At the one-shot HSE06 on r2SCAN+rVV10 orbitals and geometries level, a freestanding HfO2 membrane with (100) faces and 6 cation layers, derived from the polar oIII polymorph (Pca2_1) (polarization along c, NH3 adsorbed on both sides, 1 per side per 25 Å² surface cell) (remark: not checked against measurements) shows a surface energy per unit area (mean of both faces, relative to the crystal and free NH3 at 0 K) of 0.89 J m-2, a total energy referenced to the bulk monoclinic (P21/c) crystal and isolated NH3 molecules at T = 0 K of 304.5 meV per cation, a bulk energy difference ΔE, parent phase minus monoclinic (P21/c) phase of 71.9 meV per cation and a binding energy per adsorbed NH3 relative to the pristine film (negative for favorable binding) of -1.019 eV. At the PBEsol on r2SCAN+rVV10 geometries level, a freestanding (211)-oriented antipolar Pbca Hf0.5Zr0.5O2 thin film with a thickness of 4 cation layers (pristine surface, alternating planes of hafnium and zirconium, indexed using lattice parameters 10.0, 5.2 and 5.1 Å) (remark: not checked against measurements) shows a surface energy per unit area (mean of both faces) of 1.24 J m-2, a ΔE vs. bulk monoclinic (P21/c) of 478.6 meV per cation, a bulk energy difference ΔE, parent phase minus monoclinic (P21/c) phase of 40.9 meV per cation and an abs(E_vac(top face) − E_vac(bottom face)) of 0.02 eV. According to PBEsol on r2SCAN+rVV10 geometries, a slab model of the tetragonal ZrO2 (100) surface (P42/nmc, free-standing, 8 cation layers) (indexing cell 3.6 Å × 3.6 Å × 5.2 Å, HF uptake of 1 per 37 Å² per side) (remark: not checked against measurements) has a surface energy per unit area (mean of both faces, relative to the crystal and free HF at 0 K) of 0.42 J m-2, a total energy referenced to the bulk monoclinic (P21/c) crystal and isolated HF molecules at T = 0 K of 202.6 meV per cation and a bulk energy difference ΔE, parent phase minus monoclinic (P21/c) phase of 78.7 meV per cation. According to r2SCAN+rVV10, a free-standing (110) film of 5 cation layers cut from zinc blende (F-43m) AlN (indexed with a = 4.4 Å, b = 4.4 Å, c = 4.4 Å, no adsorbates) (remark: not checked against measurements) has a surface energy per unit area (mean of both faces) of 2.75 J m-2, an energy relative to bulk wurtzite (P63mc) of 971.3 meV per cation, an energy of the crystal that it was cut from relative to the bulk wurtzite (P63mc) phase of 47.6 meV per cation and an abs(E_vac(top face) − E_vac(bottom face)) of 0.00 eV.